DFT (r2SCAN) run on monoclinic Cd2 Li3 O6 Sb1 [C2/m, monoclinic] finished: shear modulus = 39 GPa, Young's modulus = 102 GPa
DFT (LDA) run on tetragonal Si2 Ta2 V1 [P4/mbm, tetragonal] finished: shear modulus = 134 GPa, Young's modulus = 335 GPa
DFT (r2SCAN) run on orthorhombic B1 Pd2 Pt1 [Pnma, orthorhombic] finished: shear modulus = 56 GPa, Young's modulus = 155 GPa
DFT (r2SCAN) run on orthorhombic N8 Sc5 Ta2 [Cmcm, orthorhombic] finished: shear modulus = 148 GPa, Young's modulus = 366 GPa
DFT (r2SCAN) run on triclinic N30 Ti29 [P-1, triclinic] finished: shear modulus = 199 GPa, Young's modulus = 485 GPa
r2SCAN+U run on La4V3SiO16 [P-4m2] finished: shear modulus = 32 GPa, Young's modulus = 89 GPa
DFT (r2SCAN) run on orthorhombic Ge1 Ni1 Y1 [Pnma, orthorhombic] finished: shear modulus = 63 GPa, Young's modulus = 160 GPa
DFT (r2SCAN) run on hexagonal N2 Pt1 Re1 [P-6m2, hexagonal] finished: shear modulus = 171 GPa, Young's modulus = 437 GPa